MgMn2Rh3 in P4/mmm, (110) surface, 8.5 Å film by DFT (PBEsol) => N(E) within ~0.2 eV of E_F 0.989 states/eV per atom, spin polarization around the Fermi energy 38.88 %, largest on-site spin moment 3.679 Bohr magnetons
Mo5Ag in C2/m, (100) face, 7.7 Å slab by r2SCAN meta-GGA => N(E) within ~0.2 eV of E_F 0.745 states/eV per atom
Y5PdAl4 in P4/mmm, (110) surface, 10.0 Å film by r2SCAN meta-GGA => N(E) within ~0.2 eV of E_F 0.600 states/eV per atom
W2Al in P-3m1, (11-20) face, 8.9 Å slab by HSE06 hybrid DFT => N(E) within ~0.2 eV of E_F 0.498 states/eV per atom